Computed values

| Compound | Space group | Theory | Result | lab value |
|---|---|---|---|---|
| tetragonal GaAlSb2 | P-4m2 | DFT-PBE | volume 30.3 Å³ per atom | - |
| orthorhombic InCuSe | Pma2 | DFT (r2SCAN) | mean density of states in a window of roughly ±0.4 eV centred on E_F 0.247 states/eV per atom | - |
| orthorhombic tantalum(V) oxide | Pmm2 | HSE06@PBE | calculated band gap 3.85 eV | Ta2O5 (phase not stated): band gap = 3.9 eV |
| monoclinic AgAlSb4O12 | P2/m | SevenNet-l3i5 (machine-learned potential) | bulk modulus K 125 GPa | - |